DFT results

1. LaYSc2O6 in Cm, (010) surface, 6.9 Å film: LDA electron affinity 2.05 eV